First-principles data

Sulfur substituting for nitrogen (site 5 of 5) in ordered Sc0.375In0.375Ga0.25N (#12) (site fraction 1/24) was studied in DFT-PBEsol, where its theoretical max. energy gap near EF equals 0.976 eV and its theoretical occupied-unoccupied gap equals 0.000 eV.